Computed values

RuCuGaAl intermetallic (F-43m) by DFT (PBEsol) → C44 97.33 GPa, isotropically averaged Drude plasma energy 6.443 eV, ρ0λ averaged over transport directions 8.765 10⁻¹⁶ Ω m², Hill-averaged Poisson ratio 0.401
ordered In0.25Ga0.75P0.5Sb0.5 (R3m) by DFT (r2SCAN) → formation energy -0.24 eV per atom
strontium copper oxide (SrCuO2) (Cmcm) by optB88-vdW → density of electronic states g(E) within roughly 0.2 eV on either side of the Fermi level 0.178 states/eV per atom
Nb2Pd intermetallic (I4/mcm) by optPBE-vdW (remark: without LO-TO splitting) → highest phonon wavenumber at q = 0 (without LO–TO splitting) 292 cm-1